{"compound": "C3H20N4O10", "space_group": "Fmm2, no. 42", "method": "vdW-DF3-opt2", "calculated smallest direct gap [eV]": 4.639}
{"compound": "GaAl6P7", "space_group": "R3m", "system": "on the lattice of InAl6P7", "method": "GGA-PBEsol", "calculated smallest direct gap [eV]": 1.974}
{"compound": "rock-salt RbCl", "space_group": "Fm-3m", "method": "r²SCAN", "calculated smallest direct gap [eV]": 5.552, "measured": "band gap 8.2 eV (rocksalt, 80 K, direct, Γ15(3/2)-Γ1 interband threshold, optical absorption)"}
{"compound": "Bi2TeO6", "space_group": "Aea2, no. 41", "system": "(001) in-plane biaxial strain of +0.75%", "method": "r²SCAN", "calculated smallest direct gap [eV]": 1.938}
{"compound": "Ca2LaScCu2Se6", "space_group": "Pm, no. 6", "method": "HSE", "calculated smallest direct gap [eV]": 1.360}
{"compound": "FeNb2S6", "space_group": "Cm, no. 8", "system": "+1.6% strain along [010], no Poisson relaxation", "method": "HSE06+D3", "calculated smallest direct gap [eV]": 1.906, "energy relative to the unstrained cell [meV/atom]": 2.889, "uniaxial stress, positive in tension [GPa]": 2.723}
{"compound": "Cs2TaOBr5", "space_group": "I4mm, no. 107", "system": "lattice parameters set to Cs2TaOCl5 values", "method": "evGW0@PBEsol", "calculated smallest direct gap [eV]": 4.433}
{"compound": "KIn2GaI4", "space_group": "P2/m, no. 10", "method": "MN15", "calculated smallest direct gap [eV]": 3.089}
{"compound": "BClBrI", "space_group": "P21/m, no. 11", "system": "(010) in-plane biaxial strain of +1%", "method": "GW (G0W0@HSE06)", "calculated smallest direct gap [eV]": 6.818}
{"compound": "HfZrO4", "space_group": "I41/a, no. 88", "method": "PBE0@PBE", "calculated smallest direct gap [eV]": 7.035}
{"compound": "C24H18N6", "space_group": "P-1", "system": "at 1.5 GPa", "method": "rVV10", "remark": "doubtful: the cell isn't fully relaxed", "calculated smallest direct gap [eV]": 0.166}
{"compound": "Cd2Mg4S5Se", "space_group": "P3m1, no. 156", "method": "GGA-PBEsol", "calculated smallest direct gap [eV]": 1.265}
{"compound": "InAt", "space_group": "Fm-3m, no. 225", "method": "HSE", "calculated smallest direct gap [eV]": 1.295, "hole mass (harmonic mean over directions) [m_e]": 0.219, "shear modulus (Hill average) [GPa]": 6.07, "Young's modulus (Hill average) [GPa]": 15.89, "elastic constant C11 [GPa]": 33.95, "elastic constant C12 [GPa]": 3.80}
{"compound": "C4H4O2", "space_group": "P21, no. 4", "system": "(001) biaxial strain, ε_∥ = +3%, ε_⊥ = 0", "method": "GW (G0W0@PBEsol)", "calculated smallest direct gap [eV]": 7.033}
{"compound": "C3Te8", "space_group": "P-1", "system": "at 1 GPa", "method": "HISS", "calculated smallest direct gap [eV]": 0.957}
{"compound": "C4H5N3O5", "space_group": "P-1", "method": "HISS", "calculated smallest direct gap [eV]": 3.919}